DFT results

At the r2SCAN shifted to the HSE06 gap level, Ra(OH)2·H2O (P21/m) shows a refractive index at long wavelengths of 1.63, an electronic permittivity of 2.66, a refractive index at 589 nm of 1.65, a birefringence at long wavelengths of 0.043, a birefringence at 589 nm of 0.046 and a Abbe number of 60.
According to r2SCAN shifted to the HSE06 gap, trigonal RbKPuF6 (rubidium potassium plutonium fluoride) (P-31c, trigonal) has a refractive index at long wavelengths of 1.41, an electronic permittivity of 1.97, a refractive index at 589 nm of 1.41, a birefringence at long wavelengths of 0.034, a birefringence at 589 nm of 0.036 and a Abbe number of 79.
According to r2SCAN+U shifted to the HSE06 gap, rhombohedral Ba2CeFe2O6 (barium cerium iron oxide) (R-3m, rhombohedral) has a refractive index at long wavelengths of 2.08, an electronic permittivity of 4.32, a refractive index at 589 nm of 2.19, a birefringence at long wavelengths of 0.121, a birefringence at 589 nm of 0.165 and an onset of direct absorption at 1 per μm of 2.89 eV.
According to r2SCAN shifted to the HSE06 gap, monoclinic ZnGe2F6 (C2/c, monoclinic) has a refractive index at long wavelengths of 1.65, an electronic permittivity of 2.74, a refractive index at 589 nm of 1.68, a birefringence at long wavelengths of 0.057, a birefringence at 589 nm of 0.068 and a Abbe number of 33.
At the r2SCAN shifted to the HSE06 gap level, orthorhombic BaCuScS3 (barium copper scandium sulfide) (Cmcm, orthorhombic) shows a refractive index at long wavelengths of 2.54, an electronic permittivity of 6.47, a refractive index at 589 nm of 2.77, a birefringence at long wavelengths of 0.141, a birefringence at 589 nm of 0.192 and an onset of direct absorption at 1 per μm of 2.46 eV.
At the r2SCAN+U shifted to the HSE06 gap level, Fe5Ti3O12 (P1) shows a refractive index at long wavelengths of 2.41, an electronic permittivity of 5.82, a refractive index at 589 nm of 2.36, a birefringence at long wavelengths of 0.168, a birefringence at 589 nm of 0.465 and an onset of direct absorption at 1 per μm of 1.77 eV.
At the r2SCAN+rVV10 shifted to the HSE06 gap level, monoclinic C11H16N2O4S (P2_1, monoclinic) shows a refractive index at long wavelengths of 1.71, an electronic permittivity of 2.93, a refractive index at 589 nm of 1.76, a birefringence at long wavelengths of 0.085, a birefringence at 589 nm of 0.099 and a Abbe number of 21.
At the r2SCAN+rVV10 shifted to the HSE06 gap level, orthorhombic P3N3Cl3F3 (Cmc2_1, orthorhombic) shows a refractive index at long wavelengths of 1.64, an electronic permittivity of 2.70, a refractive index at 589 nm of 1.66, a birefringence at long wavelengths of 0.031, a birefringence at 589 nm of 0.033 and a Abbe number of 56.
According to r2SCAN+U+rVV10 shifted to the HSE06 gap, triclinic K2TlVCl6 (potassium thallium vanadium chloride) (P-1, triclinic) has a refractive index at long wavelengths of 1.79, an electronic permittivity of 3.21, a refractive index at 589 nm of 1.85, a birefringence at long wavelengths of 0.043, a birefringence at 589 nm of 0.057 and a Abbe number of 17.
At the r2SCAN+U shifted to the HSE06 gap level, CaCo3O(PO4)3 (P21/m) shows a refractive index at long wavelengths of 1.97, an electronic permittivity of 3.86, a refractive index at 589 nm of 2.14, a birefringence at long wavelengths of 0.119, a birefringence at 589 nm of 0.207 and an onset of direct absorption at 1 per μm of 2.38 eV.
According to r2SCAN shifted to the HSE06 gap, trigonal Cm2O2S (P-3m1, trigonal) has a refractive index at long wavelengths of 2.30, an electronic permittivity of 5.31, a refractive index at 589 nm of 2.38, a birefringence at long wavelengths of 0.010, a birefringence at 589 nm of 0.010 and a Abbe number of 23.
At the r2SCAN+U shifted to the HSE06 gap level, LiCeIn2Cl6 (C2/m) shows a refractive index at long wavelengths of 1.83, an electronic permittivity of 3.36, a refractive index at 589 nm of 1.87, a birefringence at long wavelengths of 0.022, a birefringence at 589 nm of 0.023 and a Abbe number of 32.
At the r2SCAN+U shifted to the HSE06 gap level, orthopyroxene-type cobalt(II) metasilicate shows a refractive index at long wavelengths of 1.76, an electronic permittivity of 3.11, a refractive index at 589 nm of 1.79, a birefringence at long wavelengths of 0.010, a birefringence at 589 nm of 0.011 and a Abbe number of 50.
At the r2SCAN+U+rVV10 shifted to the HSE06 gap level, monoclinic TlMnVCl6 (thallium manganese vanadium chloride) (C2, monoclinic) shows a refractive index at long wavelengths of 1.88, an electronic permittivity of 3.53, a refractive index at 589 nm of 1.97, a birefringence at long wavelengths of 0.041, a birefringence at 589 nm of 0.103 and an onset of direct absorption at 1 per μm of 2.31 eV.
At the r2SCAN+rVV10 shifted to the HSE06 gap level, trigonal cobalt monoselenide (P-3m1, trigonal) shows a refractive index at long wavelengths of 3.17, an electronic permittivity of 10.1, a refractive index at 589 nm of 4.58, a birefringence at long wavelengths of 0.694, a birefringence at 589 nm of 2.095 and an onset of direct absorption at 1 per μm of 2.05 eV.
According to r2SCAN+rVV10 shifted to the HSE06 gap, C6H4F2 (P21/c) has a refractive index at long wavelengths of 1.71, an electronic permittivity of 2.93, a refractive index at 589 nm of 1.75, a birefringence at long wavelengths of 0.291, a birefringence at 589 nm of 0.319 and a Abbe number of 26.
According to r2SCAN+rVV10 shifted to the HSE06 gap, monoclinic Na3Tb2ScTe6 (sodium terbium scandium telluride) (C2/m, monoclinic) has a refractive index at long wavelengths of 2.67, an electronic permittivity of 7.15, a refractive index at 589 nm of 3.11, a birefringence at long wavelengths of 0.209, a birefringence at 589 nm of 0.443 and an onset of direct absorption at 1 per μm of 2.37 eV.
At the r2SCAN+U shifted to the HSE06 gap level, orthorhombic BiCrNbO6 (bismuth chromium niobium oxide) (Cmm2, orthorhombic) shows a refractive index at long wavelengths of 2.53, an electronic permittivity of 6.38, a refractive index at 589 nm of 2.54, a birefringence at long wavelengths of 0.242, a birefringence at 589 nm of 0.191 and an onset of direct absorption at 1 per μm of 1.65 eV.
According to r2SCAN+rVV10 shifted to the HSE06 gap, monoclinic CsAcGeS4 (P2_1/m, monoclinic) has a refractive index at long wavelengths of 2.14, an electronic permittivity of 4.57, a refractive index at 589 nm of 2.21, a birefringence at long wavelengths of 0.065, a birefringence at 589 nm of 0.078 and a Abbe number of 21.
According to r2SCAN+rVV10 shifted to the HSE06 gap, triclinic C18H18Eu2N2O22 (P-1, triclinic) has a refractive index at long wavelengths of 1.68, an electronic permittivity of 2.82, a refractive index at 589 nm of 1.72, a birefringence at long wavelengths of 0.206, a birefringence at 589 nm of 0.219 and a Abbe number of 15.
At the r2SCAN+U shifted to the HSE06 gap level, monoclinic Fe(VO)2(PO4)2 (P2_1/c, monoclinic) shows a refractive index at long wavelengths of 1.98, an electronic permittivity of 3.92, a refractive index at 589 nm of 2.07, a birefringence at long wavelengths of 0.266, a birefringence at 589 nm of 0.334 and an onset of direct absorption at 1 per μm of 2.52 eV.
At the r2SCAN+rVV10 shifted to the HSE06 gap level, monoclinic PtCr2O8 (platinum chromium oxide) (C2/m, monoclinic) shows a refractive index at long wavelengths of 2.53, an electronic permittivity of 6.40, a refractive index at 589 nm of 2.77, a birefringence at long wavelengths of 0.157, a birefringence at 589 nm of 0.257 and an onset of direct absorption at 1 per μm of 2.50 eV.
According to r2SCAN shifted to the HSE06 gap, tetragonal AgPdAuF6 (silver palladium gold fluoride) (P4_2nm, tetragonal) has a refractive index at long wavelengths of 3.04, an electronic permittivity of 9.26, a refractive index at 589 nm of 2.25, a birefringence at long wavelengths of 0.450, a birefringence at 589 nm of 1.165 and an onset of direct absorption at 1 per μm of 1.27 eV.
According to r2SCAN shifted to the HSE06 gap, scheelite-type scandium orthovanadate has a refractive index at long wavelengths of 2.32, an electronic permittivity of 5.38, a refractive index at 589 nm of 2.41, a birefringence at long wavelengths of 0.177, a birefringence at 589 nm of 0.201 and a Abbe number of 21.
According to r2SCAN+rVV10 shifted to the HSE06 gap, RbCuZnSe2 (Cmme) has a refractive index at long wavelengths of 2.27, an electronic permittivity of 5.14, a refractive index at 589 nm of 2.39, a birefringence at long wavelengths of 0.085, a birefringence at 589 nm of 0.126 and a Abbe number of 14.
According to r2SCAN+U shifted to the HSE06 gap, tetragonal TlSr2MnO5 (thallium strontium manganese oxide) (P4/mmm, tetragonal) has a refractive index at long wavelengths of 2.32, an electronic permittivity of 5.37, a refractive index at 589 nm of 2.52, a birefringence at long wavelengths of 0.257, a birefringence at 589 nm of 0.404 and an onset of direct absorption at 1 per μm of 2.99 eV.
At the r2SCAN+rVV10 shifted to the HSE06 gap level, rhombohedral K2NpI6 (potassium neptunium iodide) (R-3, rhombohedral) shows a refractive index at long wavelengths of 2.00, an electronic permittivity of 4.00, a refractive index at 589 nm of 2.14, a birefringence at long wavelengths of 0.002, a birefringence at 589 nm of 0.003 and an onset of direct absorption at 1 per μm of 2.49 eV.
At the r2SCAN+U shifted to the HSE06 gap level, orthorhombic Rb2VF6 (rubidium vanadium fluoride) (Immm, orthorhombic) shows a refractive index at long wavelengths of 1.50, an electronic permittivity of 2.24, a refractive index at 589 nm of 1.51, a birefringence at long wavelengths of 0.016, a birefringence at 589 nm of 0.017 and a Abbe number of 52.
At the r2SCAN shifted to the HSE06 gap level, orthorhombic Ba3BP3O12 (Ibca, orthorhombic) shows a refractive index at long wavelengths of 1.63, an electronic permittivity of 2.67, a refractive index at 589 nm of 1.65, a birefringence at long wavelengths of 0.021, a birefringence at 589 nm of 0.022 and a Abbe number of 74.
According to r2SCAN+rVV10 shifted to the HSE06 gap, triclinic CuIn3Se5 (copper indium selenide) (P1, triclinic) has a refractive index at long wavelengths of 2.80, an electronic permittivity of 7.84, a refractive index at 589 nm of 3.07, a birefringence at long wavelengths of 0.066, a birefringence at 589 nm of 0.145 and an onset of direct absorption at 1 per μm of 1.25 eV.
At the r2SCAN+U+rVV10 shifted to the HSE06 gap level, monoclinic RbFeBr4 (rubidium iron bromide) (P2_1/m, monoclinic) shows a refractive index at long wavelengths of 1.79, an electronic permittivity of 3.21, a refractive index at 589 nm of 1.88, a birefringence at long wavelengths of 0.025, a birefringence at 589 nm of 0.035 and a Abbe number of 9.1.
At the r2SCAN+U shifted to the HSE06 gap level, rhombohedral La3MoO6 (lanthanum molybdenum oxide) (R-3, rhombohedral) shows a refractive index at long wavelengths of 2.11, an electronic permittivity of 4.46, a refractive index at 589 nm of 2.18, a birefringence at long wavelengths of 0.031, a birefringence at 589 nm of 0.037 and a Abbe number of 20.